DFT results

crystalline Ta3ZrN4/a-HfSiO4, with 2 interfacial O atoms per nm² was studied in r2SCAN with HSE06 band edges (remark: a learned potential made the glass; doubtful), where its ΦBp equals 2.992 eV.
crystalline Ti/a-Al2O3, with 7 interfacial O atoms per nm² was studied in r²SCAN (remark: a learned potential made the glass), where its work function Φ of the detached electrode equals 3.975 eV and its unrelaxed Wad equals 2.690 J m-2.
Within HSE06 + spin-orbit coupling, the AlAs1−xSbx (x = 0.4375)/InxAl1−xAs (x = 0.3125) heterojunction, coherently strained to (001)-oriented InP is found to have a conduction band lineup (In0.3125Al0.6875As measured from AlAs0.5625Sb0.4375) of -0.069 eV, a valence band lineup (AlAs0.5625Sb0.4375 measured from In0.3125Al0.6875As) of 0.225 eV, a calculated band gap of AlAs0.5625Sb0.4375 of 1.553 eV and a calculated band gap of In0.3125Al0.6875As of 1.709 eV.
Within HSE06 + spin-orbit coupling, the Hg0.625Mg0.375Se0.125Te0.875/CdxMg1−xTe (x = 0.4375) heterojunction, coherently strained to (001)-oriented CdTe is found to have a conduction band lineup (Cd0.4375Mg0.5625Te measured from Hg0.625Mg0.375Se0.125Te0.875) of 1.052 eV, a valence band lineup (Hg0.625Mg0.375Se0.125Te0.875 measured from Cd0.4375Mg0.5625Te) of 0.429 eV, a calculated band gap of Hg0.625Mg0.375Se0.125Te0.875 of 0.658 eV and a calculated band gap of Cd0.4375Mg0.5625Te of 2.139 eV.
the B-type pentoxide-type Nb2O5 (110)/Ru (0001) interface was studied in r2SCAN+rVV10 with HSE06 band edges, where its ΦBn equals 0.97 eV.
trigonal HfS2 (0001) with a GaSe (0001) (P63/mmc) overlayer was studied in r2SCAN+rVV10, where its work of separation (WoS) equals 0.29 J m-2, its shortest nearest-neighbour distance across the interface equals 3.71 angstrom and its interface dipole Δ equals -0.03 eV.
Within r²SCAN, the CuGa2/InP (001) contact is found to have an interfacial energy per unit area (γ_int) of 0.62 J m-2.
tetragonal CuInS2 (110) grown on tetragonal CuGaSe2 (110) was studied in r2SCAN+rVV10 with dielectric-dependent hybrid r2SCAN band edges, where its valence band lineup (CuInS2 measured from CuGaSe2) equals -0.22 eV.
Within r2SCAN with HSE06 band edges, the Ti4P3/4H-SiC (0001) contact (remark: this method failed its lab check) is found to have a ΦBn of 0.95 eV and a ΦBp of 2.18 eV.
Within r²SCAN, the RhTe2/Si (111) contact is found to have an interfacial energy per unit area (γ_int) of 0.19 J m-2.
Within r2SCAN+rVV10 with HSE06 band edges, tetragonal AlGaAs2 (100) [zincblende (110)] grown on tetragonal InGaP2 (100) [zincblende (110)] (remark: not checked against measurements) is found to have a valence band lineup (AlGaAs2 measured from InGaP2) of 0.13 eV and a conduction band lineup (AlGaAs2 measured from InGaP2) of 0.10 eV.
tetragonal AgAlSe2 (101) with a cubic ThN (110) overlayer was studied in r2SCAN+rVV10, where its shortest nearest-neighbour distance across the interface equals 2.25 angstrom and its interface dipole Δ equals -1.35 eV.